monoclinic zirconium oxide in No. 14, Zr-site Si adjacent to H in an interstitial position, charge 0, spin 1/2, about C1 symmetry, nucleus: Zr with 7 O at 2.04 to 2.27 Å, 3.37 Å from the atom with the most spin | PBEsol on HSE06 geometries (remark: this charge is never the stable one; the isotropic part lacks core polarization) | Zr-91 spin-dipolar hyperfine constant A_dip (A∥ = A_iso + 2A_dip): -1.22 MHz